According to r2SCAN meta-GGA, NaMn3O6 (space group Cmmm, No. 65) has a maximum magnetic moment on an individual atom of 2.99 μB, a μ0M of 0.00 T and a lowest energy among non-FM spin configurations, referenced to FM of -3 meV per magnetic atom.
At the HSE06 hybrid DFT level, plutonium tetrafluoride (space group P-421c, No. 114) shows a maximum magnetic moment on an individual atom of 3.60 μB, a μ0M of 0.69 T and a lowest energy among non-FM spin configurations, referenced to FM of 0.0 meV per magnetic atom.
At the r2SCAN meta-GGA level, V2SiS4 (space group Fd-3m, No. 227) shows a maximum magnetic moment on an individual atom of 2.22 μB, a μ0M of 0.00 T and a lowest energy among non-FM spin configurations, referenced to FM of -186.9 meV per magnetic atom.
According to r2SCAN meta-GGA, LaCeSb (space group I4/mmm, No. 139) has a maximum magnetic moment on an individual atom of 1.25 μB, a μ0M of 0.14 T, a magnitude of the spin polarization at the Fermi level of 2 % and a lowest energy among non-FM spin configurations, referenced to FM of 9 meV per magnetic atom.
According to r2SCAN+U, Li2CoFe3O6 (space group C2, No. 5) has a maximum magnetic moment on an individual atom of 3.96 μB, a μ0M of 0.74 T and a lowest energy among non-FM spin configurations, referenced to FM of -61 meV per magnetic atom.
At the r2SCAN+U level, Cs2CrI3Br (space group Pmn21) (remark: the magnetic order is undecided) shows a maximum magnetic moment on an individual atom of 3.59 μB, a μ0M of 0.00 T and a lowest energy among non-FM spin configurations, referenced to FM of 0.0 meV per magnetic atom.
At the r2SCAN meta-GGA level, LaEuAl2O6 (space group Fm-3m, No. 225) shows a maximum magnetic moment on an individual atom of 6.21 μB, a μ0M of 0.66 T, a magnitude of the spin polarization at the Fermi level of 100 % and a lowest energy among non-FM spin configurations, referenced to FM of 32 meV per magnetic atom.
According to r2SCAN meta-GGA, Tl2Fe5O9 (space group P-3m1, No. 164) has a maximum magnetic moment on an individual atom of 3.61 μB, a μ0M of 0.00 T, a magnitude of the spin polarization at the Fermi level of 0.0 % and a lowest energy among non-FM spin configurations, referenced to FM of -320.8 meV per magnetic atom.
According to r2SCAN+U, Li2VBr4 (space group Cmmm, No. 65) has a maximum magnetic moment on an individual atom of 2.59 μB, a μ0M of 0.00 T and a lowest energy among non-FM spin configurations, referenced to FM of -5 meV per magnetic atom.
At the r2SCAN+rVV10 level, potassium hexachlorotechnetate (space group P21/c, No. 14) shows a maximum magnetic moment on an individual atom of 2.06 μB, a μ0M of 0.00 T and a lowest energy among non-FM spin configurations, referenced to FM of -11 meV per magnetic atom.
At the r2SCAN meta-GGA level, ThCo3Cu2 (space group R3m, No. 160) shows a maximum magnetic moment on an individual atom of 1.63 μB, a μ0M of 0.00 T, a magnitude of the spin polarization at the Fermi level of 0.0 % and a lowest energy among non-FM spin configurations, referenced to FM of -18 meV per magnetic atom.
According to r2SCAN meta-GGA, L12 MnPd3 (space group Pm-3m) has a maximum magnetic moment on an individual atom of 4.18 μB, a μ0M of 0.98 T and a magnitude of the spin polarization at the Fermi level of 43 %. Experiment gives MnPd3 (tetragonal, I4/mmm) an ordered moment of 4.1 μB (for Mn, 77 K).